LaNi₅Al₂ (I4/mmm); PET-OMat-S (machine-learned potential); bulk modulus K: 117 GPa
Au₃TaSe₄ (P-43m); DFT (LDA); bulk modulus K: 38 GPa
CrMoSi₄C₆ (P3m1); MACE-MPA-0 (machine-learned potential); bulk modulus K: 165 GPa
Hf₃VC₂N₂ (P4mm); MACE-MPA-0 (machine-learned potential); bulk modulus K: 257 GPa